Computed values

formula & space group & case & theory & remark & result \\
\hline
HfN & Fm-3m & dissolved Be, rich limits set by the pure elements or spontaneous vacancies, ignoring other compounds & r2SCAN & this method missed its lab check & activation energy for Hf-vacancy-mediated diffusion at equilibrium under Hf-rich conditions, referenced to the most stable site 4.94 eV; equilibrium activation energy Q for diffusion via N vacancies in the Hf-rich limit, measured from its lowest-energy site 3.87 eV; equilibrium activation energy Q for diffusion via Hf vacancies in the N-rich limit, measured from its lowest-energy site 3.20 eV; activation energy for N-vacancy-mediated diffusion at equilibrium under N-rich conditions, referenced to the most stable site 5.68 eV \\
hafnium diboride & P6/mmm, hexagonal & Bi solute, chemical potentials bounded by the elemental phases or spontaneous vacancy formation, competing compounds not considered & optB86b-vdW on r2SCAN geometries & the same calculation in r2SCAN missed its lab check; may not be converged with the cell's size; this route is in doubt & activation energy for Hf-vacancy-mediated diffusion at equilibrium under Hf-rich conditions, referenced to the most stable site 10.10 eV; equilibrium activation energy Q for diffusion via Hf vacancies in the B-rich limit, measured from its lowest-energy site 6.97 eV \\